{"compound": "bare Co(0001)", "system": "surface Co atom (bonded to 9 Co, and to O of the adsorbate; 0.1 Å below the adsorbate-free surface's top heavy atom; one of 2 alike) beside intact adsorbed MoOCl4, coverage 1.19 per nm²", "method": "PBEsol ΔSCF on r2SCAN+rVV10 geometries", "remark": "its lab check passed, but had no case like this; at best metastable, as a reacted form is lower; about the mean of a spin-split line", "binding energy offset of the cobalt 2p3/2 photoemission peak from the substrate's own peak [eV]": -0.08}
{"compound": "pristine CoSi₂(111) terminated by a complete Si–Co–Si triple layer", "system": "surface Co atom (bonded to 7 Si, and to Br and Ti of the adsorbate; 0.3 Å below the adsorbate-free surface's top heavy atom) beside reacted TiBr4 (split into Br3Ti (on Co and Si) and Br (on Co and Si)), coverage 0.91 per nm²", "method": "PBEsol ΔSCF on r2SCAN+rVV10 geometries", "remark": "its lab check passed, but had no case like this; other products may be lower", "binding energy offset of the cobalt 2p3/2 photoemission peak from the substrate's own peak [eV]": -0.10}
{"compound": "bare (0001) face of beta-Si₃N₄", "system": "Co atom (in C12H9Co2O6; bonded to 5 C and Co; one of 2 alike) of reacted dicobalt hexacarbonyl tert-butylacetylene (split into C12H9Co2O6 (on N and Si) and H (on N)), coverage 0.67 per nm²", "method": "PBEsol ΔSCF on r2SCAN+rVV10 geometries", "remark": "not checked against measurements; the surface is metastable, as it has a lower form; other products may be lower; less sure for a transition metal in a compound", "core-level Co 2p3/2 binding-energy shift (relative to Co bonded to 5 C and Co in gaseous CCTBA) [eV]": -0.98}